Computed values

| Crystal | Symmetry | Case | Theory | Remark | Result |
|---|---|---|---|---|---|
| trigonal Mg3IrCu2 (10-10) | P-3m1 | 7.6-Å-thick slab | r2SCAN | - | work function 3.42 eV |
| full-Heusler TiNi2Sn (110) | - | 4.3-Å-thick slab | r2SCAN+rVV10 | - | work function 4.58 eV |
| trigonal Zr3TiSeTe7 | P3m1 | Se_Te (q = 0) defect (site 7 of 7), supercell of 36 atoms | MS-PBEl | - | D(E) averaged from about 0.4 eV below to about 0.4 eV above E_F 0.392 states/eV per atom |
| monoclinic HfNb2MoC4 (010) | C2/m | 4.7-Å-thick slab | HSE12s | - | D(E) averaged from about 0.2 eV below to about 0.2 eV above E_F 0.398 states/eV per atom |
| tetragonal Au8Al | I4/mmm | - | HSEsol | - | calculated energy gap 0.00 eV |
| orthorhombic TaNbFe2B2 | Amm2 | Co_Fe defect (next to 1 B, 4 Fe, 1 Nb and 4 Ta), substitution level 1/10 | PBEsol | - | D(E) averaged from about 0.4 eV below to about 0.4 eV above E_F 0.452 states/eV per atom; spin polarization near the Fermi level -20.19 %; total magnetic moment per cell 18.94 μB; max. atomic spin moment m_s 2.171 μB |
| monoclinic AuBO2 | C2/c | - | rev-vdW-DF2 | - | volume 13.3 Å3/atom |
| tetragonal YbAu2Si2 (100) | I4/mmm | 4.3-Å-thick slab | r2SCAN | doubtful | D(E) averaged from about 0.2 eV below to about 0.2 eV above E_F 1.342 states/eV per atom |
| tetragonal RbNaS (100) | P4/nmm | 11.6-Å-thick slab | HSE06 | - | average nearest-neighbor distance 2.912 Å; vertical distance between the film's topmost and bottommost nuclei 9.611 Å; smallest interatomic separation 2.633 Å |
| CaMg2PBi | P3m1 | neutral Bi vacancy, 45-atom cell, from the pure elements | MACE-MPA-0 (machine-learned potential) | - | ΔE_f 1.58 eV |
| cubic ScTaRuFe | F-43m | - | r2SCAN | - | lattice parameter along the a axis 6.234 Å |
| triclinic Ni5SbGe2S8 | P1 | two solute atoms near each other | HSEsol | - | D(E) averaged from about 0.4 eV below to about 0.4 eV above E_F 0.431 states/eV per atom |
| Cr4AlGeC2 | P-6m2 | (11-20) surface, 5.7 Å film | r2SCAN | - | average nearest-neighbor distance 2.083 Å; vertical distance between the film's topmost and bottommost nuclei 4.404 Å; smallest interatomic separation 1.911 Å |
| scheelite-type barium tungstate | I4_1/a | V_W (q = 0) defect, 24-site supercell, all Δμ = 0 relative to the elemental phases | HSE06 | doubtful: it includes the strain energy of another functional's geometry | ΔE_f 17.77 eV |
| triclinic IrGeSe | P-1 | Ge_Ir (q = 0) defect, supercell of 36 atoms | HSE06 | - | calculated largest gap near E_F 0.566 eV; calculated occupied-unoccupied gap 0.000 eV |
| tetragonal MoPt5Cu4 (110) | P4/mmm | 5.8-Å-thick slab | vdW-DF-cx | - | D(E) averaged from about 0.2 eV below to about 0.2 eV above E_F 0.828 states/eV per atom |